Task: estimate the r2SCAN on r2SCAN+rVV10 geometries result for one Ne atom in compacted amorphous SiO2 (remark: not checked against measurements; the glass is a bond-switching model).
Answer: median percolation barrier for permeation through 5 glass cells, each measured from the free gas 0.95 eV and energy barrier for diffusion along the easiest path through the glass (highest point minus lowest-energy site, median of 5 supercells) 1.00 eV

Q: What does LAK on r2SCAN geometries give for an O atom (neighbours Zn at 2.09 Å (which has 4 O), In at 2.10 Å (4 O), In at 2.29 Å (6 O), In at 2.34 Å (6 O); H at 2.17 Å; 2.17 Å from the defect) at interstitial H (charge 0; as H on metal; nearest metals Zn at 1.7 Å, In at 2.1 Å, In at 2.7 Å, In at 3.1 Å and Ga at 3.3 Å) in amorphous InGaZnO4 (a-InGaZnO4) (remark: a learned potential made the glass; the structure isn't a minimum in HSE06; this form is never the stable one in HSE06)?
A: The A_iso(¹⁷O) is -65.0 MHz, the ¹⁷O hyperfine principal value (smallest in magnitude) is -33.0 MHz, the principal ¹⁷O hyperfine coupling constant of intermediate magnitude is -34.0 MHz and the ¹⁷O hyperfine principal value (largest in magnitude) is -126 MHz.

Q: What does DD-PBE0 on HSE06 geometries give for the ruthenium interstitial (Ru_i) in baddeleyite-type HfO2 (charge +2, spin 1, about Ci symmetry, nucleus: Ru with 4 O at 2.00 Å and 2 Hf at 2.56 to 2.57 Å, part of the defect and with the most spin) (remark: transition-metal guests' couplings missed their lab check; the ground state is unsure; the orbital term is left out, and may be large)?
A: The ¹⁰¹Ru isotropic hyperfine constant is -39.9 MHz and the ¹⁰¹Ru anisotropic hyperfine constant b (A∥ = a + 2b) is 16.6 MHz.

Task: estimate the optB88-vdW//rev-vdW-DF2 result for CH3C(CH3)N adspecies on the Si termination of Mo3Si(110) (remark: the same calculation in rev-vdW-DF2 missed its lab check).
Answer: E_form (ref. CH4(g), NH3(g), H2(g)) 1.75 eV

Task: estimate the scalar-relativistic LDA result for the Mn–Ge pair (neutral atoms, isolated) (lowest-energy state found, with respect to the isolated atoms) (remark: not checked against measurements).
Answer: V(r = 1.2 Å) 36.48 eV, V(r = 1.3 Å) 22.10 eV, V(r = 1.4 Å) 12.76 eV, V(r = 1.5 Å) 6.786 eV, V(r = 1.6 Å) 2.877 eV and V(r = 1.8 Å) -1.215 eV

Task: estimate the ωB97M-V//ωB97X-D3(BJ) result for gaseous TaI⁺ (quartet, cation of: tantalum monoiodide) (remark: the doublet is spin-contaminated, so the true gap may differ much).
Answer: doublet–quartet electronic energy gap (ED − EQ) 0.24 eV

Task: estimate the DFT (r2SCAN) result for a Si vacancy near the HfO2/Si(001) interface (in Si, 3.1 Å from interface 1 (upper Si(001) face in contact with HfO2), site coordinated by 4 Si) (remark: one site in one model; includes a wider rearrangement of the stack; the carrier is trapped on other atoms nearby; not converged with the cell's size; the same calculation in HSE06 missed its lab check).
Answer: effective U for charge state +1 0.15 eV

Q: What does transition-state theory on RPBE//r2SCAN+rVV10 give for the ligand transfer F* + HCOOH → HCOO* + HF, which hands HCOO to the added Al atom (originally bonded to 5 F) on α-AlF3(01-12) with one added AlF3 unit (1.92 nm² cell) (remark: r2SCAN+rVV10 missed its lab check on barriers; a higher saddle may lie on the way; a lower path may exist; the barrier may be largely the molecule's release from another site; the products lie above the transition state)?
A: The log10 of the rate constant (s⁻¹) from the adsorbed state at 150 °C is -5.2, the log10 of the rate constant (s⁻¹) from the adsorbed state at 250 °C is -1.6 and the log10 of the rate constant (s⁻¹) from the adsorbed state at 350 °C is 0.9.

Q: What does r2SCAN+rVV10 give for the etch step (*Si)(*SiH)2SiF + F2(g) → (*SiH)2SiF2 + *SiF (F2 breaking the Si-Si back bond) on Si(110), with one H on each top Si atom (1.25 nm² cell)?
A: The ΔZPE_rxn (separated reactants → product) is 0.08 eV.

Q: What does rev-vdW-DF2 give for atomic O adsorbed on Ru(0001) precovered with 5.9 CO per nm² (1.02 nm² cell)?
A: The net atoms-in-molecules (AIM) charge of the adsorbate is -0.84 e, the Δφ on adsorption is 0.02 eV and the harmonic ν_max of the adsorbate is 467 cm⁻¹.

Task: estimate the PBEsol on HSE06 geometries result for a Si dangling bond (backed by two Si and one Ge) (charge 0; spin moment 1 μB; 0.8 Å into the Si0.5Ge0.5 from the interface; nearest its centre are Si at 0.0 Å, Si at 2.4 Å and Ge at 2.4 Å) in a stack of SiO2/Si0.5Ge0.5(001) strained to Si (remark: atoms' shifts narrowly missed their lab check; one small model of the interface; the alloy is an ordered stand-in).
Answer: defect-induced Ge 2p BE shift in the initial-state approximation (one atom, 3.5 Å from the defect center) 0.01 eV, defect-induced Si 2p BE shift in the initial-state approximation (one atom, 3.5 Å from the defect center) 0.02 eV, defect-induced O 1s BE shift in the initial-state approximation (one atom, 3.6 Å from the defect center) 0.01 eV, defect-induced Ge 2p BE shift in the initial-state approximation (one atom, 3.8 Å from the defect center) -0.01 eV, defect-induced Si 2p BE shift in the initial-state approximation (one atom, 3.8 Å from the defect center) 0.01 eV and defect-induced Si 2p BE shift in the initial-state approximation (one atom, 3.9 Å from the defect center) -0.01 eV

Task: estimate the rev-vdW-DF2 result for surface decomposition of Ti(CH3)* to Ti(CH2)* + H* on the Si termination of TiSi2(111) in the C54 phase (remark: this method puts whole depositions too far uphill).
Answer: reaction energy E_rxn, non-interacting separate adsorbates 0.22 eV

Task: estimate the LAK on r2SCAN geometries result for an In atom (bonded to 6 O; 2.87 Å from the defect) at interstitial H (charge -1; as H on metal; nearest metals Zn at 1.7 Å, Zn at 1.7 Å, Zn at 1.8 Å, In at 2.9 Å and Zn at 3.3 Å) in amorphous multicomponent oxide with In, Ga and Zn cations in a mole ratio of 5:1:6 (remark: such values missed their lab check, which had only other elements; a learned potential made the glass; usually not the lowest form at this charge; includes a lasting rearrangement of the glass).
Answer: quadrupole coupling constant C_Q of ¹¹⁵In 191 MHz

Task: estimate the PBE0-D3(BJ) on r2SCAN+rVV10 geometries result for the reaction Si-CH3 + NH3 → Si-NH2 + CH4 of one molecule with one Si-CH3 bond in organosilicate glass (SiCOH) in porous form (methyl:Si = 2:3, cell formula Si27C18O45H54) (scission of a representative 1.83 Å bond, with 3 O and 1 C around the attacked silicon and 3 H and 1 Si around the leaving carbon, whose other bonds lie 110°, 110° and 112° from it) (remark: barely checked against measurements; the glass is a bond-switching model; probably about 0.2 eV too low, to judge by coupled cluster on molecules).
Answer: transition-state energy relative to the gas-phase molecule and pristine glass 2.09 eV and barrier to reaction from the molecule's energetically most favourable state beside the bond 2.44 eV

Task: estimate the DFT (r2SCAN) result for an O atom (bonded to 2 In and 1 Ga; to 2 In, 1 Ga and 1 Zn without the defect; 3.05 Å from the defect) at interstitial H (charge +1; as a hydroxyl; nearest metals Ga at 2.5 Å, Ga at 2.6 Å, In at 2.9 Å, In at 3.3 Å and Zn at 3.5 Å) in amorphous multicomponent oxide with In, Ga and Zn cations in a mole ratio of 1:3:2 (remark: such values missed their lab check; a learned potential made the glass).
Answer: ¹⁷O quadrupolar coupling constant C_Q 5.06 MHz and electric-field-gradient (EFG) asymmetry η 0.15

Q: What does RPBE ΔSCF on r2SCAN+rVV10 geometries give for a C atom (in C5MoO5; bonded to O and Mo; one of 2 alike) of the adsorbed product of the step Mo(CO)6 → Mo(CO)5* + CO* on bare Pt(111) slab (adsorption density 0.94 nm⁻²) (remark: not checked against measurements; the program warned about the relaxation's electronic state; the product may have lower forms)?
A: The C 1s core-level shift (work function of the adsorbate-free surface added) with respect to C bound to O and Mo in gaseous molybdenum hexacarbonyl is -2.03 eV.

Task: estimate the r2SCAN+rVV10 result for an inhibitor layer of butyl(dimethylamino)dimethylsilane (bound by SiMe2(nBu)(NMe2) + H* → SiC6H15* + C2H7N) on amorphous Al2O3 with 7.2 OH/nm² (supercell area of 1.11 nm²) (remark: this method missed its lab check on layers' densities and losses; one patch of a glass that a learned potential made; the slab has a lower form).
Answer: saturation coverage, until sites run out or further molecules gain over 0.5 eV less than the first 2.7 molecules per nm²

Q: What does r2SCAN-D4//ωB97X-D3(BJ) give for the gas-phase dissociative ionization e⁻ + MoF5(NHtBu) → MoF5 + NHtBu⁺ (rearranged) + 2 e⁻ (remark: not checked against measurements)?
A: The thermochemical onset at 0 K is 7.42 eV.

Task: estimate the ωB97M-V//ωB97X-D3(BJ) result for gaseous InF3(PMe3) (name: trifluoro(trimethylphosphine)indium).
Answer: energy of the optimised cation (weakly bound fragments) relative to the cation at the neutral geometry -1.63 eV

Q: What does r2SCAN+rVV10 give for a neutral Mg atom on Ga's site in Ga-adatom-stabilized clean GaN(000-1)-(2×2) surface (surface supercell of 1.05 nm²) (remark: the polar slab has an unscreened field)?
A: The Bader charge of the Mg atom (in an adatom's place) is 1.67 e, the Bader charge of the Mg atom (in the second atomic layer) is 1.72 e, the Bader charge of the Mg atom (in the fourth atomic layer) is 1.69 e and the Bader charge of the Mg atom (in the sixth atomic layer) is 1.70 e.

Task: estimate the r2SCAN+rVV10 result for the ligand transfer F* + Sn(acac)2 → acac* + SnF(acac), which hands acac to a top Zn atom (originally bonded to 4 F and 1 O) on fluorinated wurtzite ZnO(10-10) with 11.9 F/nm² (cell area 1.34 nm²) (remark: not checked against measurements; the product has a lower form; the surface is metastable, as it has a lower form).
Answer: reaction energy at infinite separation of both reactants and products -0.48 eV and energy of the desorbed gaseous product relative to its adsorbed state 2.04 eV

Task: estimate the r2SCAN+rVV10 with PBEsol's Born charges and ε∞ result for rutile-structured TiO2 with Ti-site Hf substitution (1 in 8 f.u.) ((001) film biaxially strained by -2%, C2/m structure, indexed on the parent rutile cell with a ≤ b, single domain, clamped at constant strain, 0 K) (remark: this method missed its lab check; undoped rutile TiO2 comes out much too soft).
Answer: mean static relative permittivity 209, total (electronic + ionic) out-of-plane dielectric constant 291, static dielectric constant along a 169, b-axis static k value 169 and static k value in the c direction 291

Q: What does rev-vdW-DF2 give for AlH3Cl* → AlH2Cl* + H* on Ir(111) (remark: this method puts whole depositions too far uphill; a bond is so stretched that an adsorbate may be little more than its pieces)?
A: The reaction energy E_rxn, non-interacting separate adsorbates is 0.02 eV.

Task: estimate the CCSD(T)//ωB97X-D3(BJ) result for the gas-phase dissociative electron attachment e⁻ + RuCp(CO) → RuCp⁻ + CO (remark: not checked against measurements; some of this molecule's thresholds have a large triples correction; a ground state's spin is unsure).
Answer: thermochemical onset at 0 K 1.79 eV